DFT results

formula, symmetry, system, observed, functional, calculated minimum direct band gap [eV]
tin(IV) oxide, #164, "freestanding sheet, 2L", bulk SnO2 (P42/mnm): band gap = 3.6 eV (bulk), PBE+rVV10L, 2.536
tetragonal hafnium(IV) oxide (100), -, thickness t = 7.1 Å, bulk HfO2 (phase not stated): smallest direct gap = 5.9 eV, DFT-PBE, 3.870